compound  space group  system  method  remark  result
interfacial Si dangling bond (O₂Si back-bonds) at the Si(111)/SiO$_2$ interface  -  1.4 Å into the amorphous SiO2 from interface 1, total charge 0, reaction: Si• + HCl → Si-Cl + H  r2SCAN+rVV10  one path at one site in one model; the released atom ends up bonded, not free; not checked against measurements  energy of the final state relative to the neutral dangling bond alone and HCl in the gas -1.28 eV
cubic SiC (3C, F-43m) with 3.12% of the carbon atoms replaced by vanadium (1.5×10²¹ cm⁻³)  -  neutral dopants in a periodic supercell, lattice constants fixed at the undoped r2SCAN values, 3m site symmetry  r2SCAN  not checked against measurements  mean nearest-neighbor distance of V 2.296 Å; shortest nearest-neighbor distance of V 2.169 Å; longest nearest-neighbor distance of V 2.964 Å; displacement of V from the lattice site 1.33 Å; magnetic moment per dopant 2.96 μB; mean nearest-neighbor distance of the replaced atom in the undoped host 1.887 Å
gaseous SeBr4  -  name: selenium tetrabromide  binary-encounter-Bethe (BEB) theory on G0W0 levels//ωB97X-D3(BJ)  not checked against measurements  electron energy at the peak of the ionization cross section 59 eV
α-cristobalite SiO2(101) with 4.9 single silanols per nm²  -  band of the bend of OH bonded to Hf and Si (mixed with the O-C stretch of CH3 bonded to O; one mode per cell) at the reacting site after the step O-Hf(OMe)3* + H2S → O-Hf(OMe)2(SH)* + MeOH (earlier: Hf(OMe)4 monomer binds at O-H and loses OMe as MeOH), 1.6 nm² cell  r2SCAN+rVV10  not checked against measurements; the product may have lower forms  infrared intensity (per cell, field normal to the surface) 220 km/mol
fluorine-terminated silicon (100) in the 2×1 reconstruction (one F at each end of every dimer)  -  one impact of a neutral 25 eV Kr atom, normal incidence aimed 1.31 Å from one Si and 0.63 Å from another, these lying 2.5 Å and 3.9 Å below the top respectively, slab at 0 K  r2SCAN molecular dynamics  one trajectory, not a mean  greatest depth of the Kr (below the host's highest atom, negative above it) 3.93 Å; closest approach of the projectile to any F atom 2.27 Å; closest approach of the projectile to any Si atom 2.02 Å; greatest recoil energy of any of the slab's Si atoms 2.43 eV; greatest recoil energy of any of the slab's F atoms 0.84 eV
wurtzite-structure ZnO with 12.5% cation-site occupancy by yttrium and 6.25% charge-compensating metal-site vacancies  -  zero stress, one Zn$_{39}$Y$_6$O$_{48}$ special quasirandom structure (SQS), single-domain  r2SCAN  the same calculation in r2SCAN+rVV10 missed its lab check  piezoelectric constant d33 13.5 pm/V; piezoelectric constant d31 -5.6 pm/V; piezoelectric constant d15 -12.1 pm/V; piezoelectric constant d33,f of a clamped film (along c) 8.23 pm/V
the reaction Mo(CH2CHCHCH2)3* → Mo(CH2CHCHCH2)2(CH2CHCHCH)* + H* on Mo(110) precovered with 11.4 O per nm²  -  1.75 nm² cell  r2SCAN+rVV10//rev-vdW-DF2  the same calculation in rev-vdW-DF2 missed its lab check on clean surfaces' barriers; the layer has a lower arrangement that the search missed; a lower path may have been missed; any barrier to entering the layer is left out  energy of the transition state relative to the gas-phase reactant -1.75 eV
aqueous Si(OSiH$_3$)(OH)$_2$-OSiH$_3$ + H$_3$PO$_4$ reaction (Si–O cleavage, SiO$_2$ cluster model)  -  1 M etchant, 6 more waters treated explicitly, associative channel, distinct from the lowest-lying path found  ωB97M-V/SMD//B3LYP-D4  this method missed its lab check  Gibbs energy barrier at 25 °C (largest rise from the reactants or any minimum reached first) 75.4 kJ/mol
cleavage of Co(CH$_2$CHCH$_2$)(CO)$_3$* into Co(CH$_2$CHCH)(CO)$_3$* + H* on a CoSi$_2$(111) slab terminated by Si and pre-covered by 6.1 CH$_2$CHCH$_2$ per nm²  -  simulation cell of 1.49 nm² in the surface plane  optB88-vdW//rev-vdW-DF2  the same calculation in rev-vdW-DF2 missed its lab check on clean surfaces' barriers; the surface itself rearranges  activation barrier from the adsorbed reactant 2.26 eV; energy of the transition state relative to the gas-phase reactant 1.61 eV
Ga-Zn-O in the amorphous phase (Ga:Zn at. ratio 1:1)  -  O atom (bonded to 1 Ga and 2 Zn; 3.13 Å from the defect) at an O vacancy holding one H (charge +1; as H on metal; the missing O was bonded to 1 Ga and 3 Zn; nearest metals Zn at 2.0 Å, Zn at 2.0 Å, Ga at 2.1 Å, Zn at 2.1 Å and Ga at 3.2 Å)  r2SCAN  not checked against measurements; a learned potential made the glass; without the cell's charged background, about 0.2 eV higher per unit of positive charge; with the core hole its sign may differ  initial-state O 1s binding-energy shift (relative to its element's mean in the defect-free film) -0.15 eV; initial-state O 1s binding-energy shift (relative to the same atom without the defect) -0.30 eV
zinc-blende gallium(III) arsenide  -  defect pair of a Si-on-Ga substitution and a Cu-on-Ga substitution, charge -1, Cs symmetry, local vibrational mode: the 2nd highest of 3  HSE06 at r2SCAN's lattice  -  harmonic wavenumber (64-site cell, one k-point) 375 cm-1
interstitial H near the interface of SiO2 on relaxed Si0.25Ge0.75(001)  -  8.6 Å into the Si0.25Ge0.75 from interface 1, bonded to 1 Ge + 1 Si at charge +1, bonded to 1 Si at charge -1  r2SCAN  one site in one model; one charge is only metastable; the same calculation in HSE06 missed its lab check  transition level above valence band of Si0.25Ge0.75 (0/-1) -0.08 eV
amorphous indium niobium oxide (In:Nb = 5:1 in atomic ratio) with interstitial hydrogen  -  site-averaged  HSE06 (relaxed in HSE06)  a learned potential made the glass; not checked against measurements; only 4 of 12 sites gave a value; in r2SCAN it would probably ionise first at some sites  lowest single-hop barrier (charge -1, from H on metal to a hydroxyl) 0.95 eV
tetragonal strontium titanium oxide  I4/mcm, tetragonal  Mn-on-Ti substitution, charge -1, spin 2, about C1 symmetry, nucleus: O with 1 Ti at 1.93 Å, 1 Mn at 1.95 Å and 4 Sr at 2.62 to 2.87 Å, 1.95 Å from the atom with the most spin  PBEsol on HSE06 geometries  some of the distortion may be the host's own  isotropic ¹⁷O hyperfine coupling a -3.26 MHz; axial ¹⁷O hyperfine coupling b (A∥ = a + 2b) 1.03 MHz; quadrupole coupling eQVzz/h of ¹⁷O -2.59 MHz; net spin on the atom (in its Voronoi cell) 0.046 electrons
dissociative ionization of gas-phase Pt(NH$_2$)(acac) via e⁻ + Pt(NH$_2$)(acac) → Pt(NH$_2$) + acac⁺ (rearranged isomer) + 2 e⁻  -  acac: acetylacetonato  B2GP-PLYP-D3(BJ)//ωB97X-D3(BJ)  not checked against measurements  thermochemical threshold energy at 0 K 11.99 eV
gas-phase reaction of Al(CH$_3$)$_2$Cl with CH$_3$C(O)OH to form Al(CH$_3$C(O)O)(CH$_3$)Cl by proton transfer and CH$_4$ elimination  -  -  transition-state theory with Eckart tunneling on ωB97M-V//ωB97X-D3(BJ)  this method missed its lab check on rates; in ωB97M-V at 300 °C it's limited by collisions, so only an upper bound; overstated, as the saddle lies below the reactants  log10 of the rate constant in cm³ molecule⁻¹ s⁻¹ (100 °C, high-pressure limit) -9.4; log10 of the rate constant in cm³ molecule⁻¹ s⁻¹ (200 °C, high-pressure limit) -9.4; log10 of the rate constant in cm³ molecule⁻¹ s⁻¹ (300 °C, high-pressure limit) -9.4; log10 of the rate constant in cm³ molecule⁻¹ s⁻¹ (400 °C, high-pressure limit) -9.6
polar orthorhombic (Pca21) Hf0.75Zr0.25O2 with Ti on 3.12% of the cation sites  -  stress-free, one quasi-random Hf23Zr8TiO64 cell  r2SCAN+rVV10  -  mean Bader charge of Ti 2.36 e; mean Bader charge of Hf 2.73 e; mean Bader charge of Zr 2.69 e; mean Bader charge of O -1.35 e
ZnEt2 adsorbed on bare Ge(111), with adatoms and rest atoms (2×2)  -  adsorbed without dissociation, 0.60/nm²  r2SCAN+rVV10  this method missed its lab check; at best metastable, as a reacted form is lower in r2SCAN+rVV10  adsorption energy (negative if bound) -0.70 eV
In-Zn-O in the amorphous phase (In:Zn at. ratio 2:1)  -  In atom (bonded to 5 O; 3.60 Å from the defect) at an O vacancy with one H 2.7 Å away (charge -1; as H on metal; the missing O was bonded to 3 In and 1 Zn; the metals nearest to the vacant site are In at 1.5 Å, In at 2.1 Å, Zn at 2.2 Å, In at 2.4 Å and In at 3.7 Å)  r2SCAN  such values missed their lab check, which had only other elements; a learned potential made the glass; it may ionize in a larger cell; metals trap two of the electrons, and in HSE06 such forms are almost never as stable as charge +1  quadrupole coupling C_Q of ¹¹⁵In 281 MHz; field-gradient asymmetry η 0.46
amorphous In-Ga oxide (In:Ga = 3:1)  -  O atom (bonded to 2 In and 1 Ga; 1.56 Å from the defect) at interstitial H (charge -1; as a hydroxyl; nearest metals Ga at 2.7 Å, Ga at 2.7 Å, In at 2.8 Å, In at 2.8 Å and Ga at 3.2 Å)  r2SCAN  such values missed their lab check; a learned potential made the glass; metals trap two of the electrons, and in HSE06 such forms are almost never as stable as charge +1; includes a lasting rearrangement of the glass  quadrupole coupling C_Q of ¹⁷O 4.64 MHz; field-gradient asymmetry η 0.44
ordered In$_{0.25}$Al$_{0.75}$As  P$\bar{4}$3m, cubic  Cu-on-Al substitution, alloy with an ordered atomic arrangement  r2SCAN  -  Bader charge of the Cu atom (defect charge -2) 0.22 e
a free-standing (100) film of 6 cation layers cut from non-polar orthorhombic (Pbcn) ZrO2  -  indexed on a 5.0 × 5.6 × 5.2 Å cell, with 1 × (O replaced by 2 F) on each face per 29 Å² cell  r2SCAN+rVV10  not checked against measurements; the Pbcn crystal isn't quite a minimum  mean bond length in cation layer 1 (counted from the surface, mean of both faces) 2.073 Å; mean bond length in cation layer 2 (counted from the surface, mean of both faces) 2.126 Å; mean bond length in cation layer 3 (counted from the surface, mean of both faces) 2.118 Å
gas-phase protolysis NbCp(CO)4 + HCOOH → Nb(HCOO)(CO)4 + CpH  -  -  ωB97M-V//ωB97X-D3(BJ)  this method missed its lab check on activation energies  activation enthalpy at 298 K (from separated reactants, singlet path) 155.0 kJ/mol
polar orthorhombic (Pca21) HfO2 with Gd on 12.5% of the cation sites and compensating vacancies on 3.12% of the O sites  -  (111) film at -2% biaxial strain, one quasi-random Hf28Gd4O62 cell  PBEsol  not checked against measurements; 4f levels left out  calculated band gap (counting any defect levels) 3.83 eV